DFT results

According to hybrid DFT (HSE06), the (110) surface of Fe2NiGa (F-43m) (6.0 Å film) has a net magnetic moment μ of 1.65 μB per atom.
At the DFT (r2SCAN) level, YNiF5 (100) (C2/c) (thickness t = 8.1 Å) (remark: not the ground state) shows a calculated bandgap of 2.59 eV.
At the DFT (r2SCAN) level, substitutional tin on the gallium site (next to 1 N) in Ga7AlN5As3 (P3m1) (1/14 substitution) shows a unit-cell edge length a of 7.069 Å, a c of 5.725 Å, a ⟨d_NN⟩ at the dopant site of 2.081 Å and a relative change in volume per atom of 2.726 %.
According to hybrid DFT (HSE06), La2ScIr4Sb3 (C222) has a DOS within ~0.4 eV of E_F of 0.397 states/eV per atom.
At the r2SCAN+D4 level, substitutional iodine on the tellurium site in KTlTe2 (I4/mcm) (1/16 substitution) (remark: doubtful) shows a substitution energy E_sub of -0.88 eV.
At the hybrid DFT (HSE06) level, NiRh2S4 (I41/amd) shows a DOS within ~0.4 eV of E_F of 0.435 states/eV per atom.
At the PET-OMAD-S (machine-learned potential) level, Zr3Ti3GeSi2 (P-62m) shows an elastic tensor component C44 of 83.65 GPa, a ν (Hill average) of 0.268, a v_L (polycrystal) of 6.056 km s⁻¹, a polycrystalline shear wave velocity of 3.409 km s⁻¹ and an elastic Debye temperature θ_D of 435.9 K.
According to DFT (LDA), Pd substituting for Pt in V7Pt (Im-3m) (1 in 4) has a DOS within ~0.4 eV of E_F of 1.217 states/eV per atom.